1. Zn$_3$PdZr$_{12}$ [P4/mmm, #123]: r2SCAN L* (CIELAB colour) 83, a* coordinate in CIELAB color space 0.00, CIELAB b* (+ yellow, − blue) 8, CIELAB chroma C* 8
2. Sn$_3$Au$_6$Sr$_2$ [P$\bar{6}$2m, #189]: r2SCAN minimum gold–tin bond distance d$_{min}$ 2.67 Å, minimum strontium–gold bond distance d$_{min}$ 3.40 Å
3. BaSrNi4Sn2 [P-6m2]: r2SCAN optical dielectric constant (real part, 633 nm) 1.2, optical dielectric constant (imaginary part, 633 nm) 11
4. Au$_{15}$Pd$_2$Ca$_2$ [R$\bar{3}$m, #166]: r2SCAN average Bader volume per Ca atom 14.6 Å^3, average Bader volume per Pd atom 18.2 Å^3, average Bader volume per Au atom 20.0 Å^3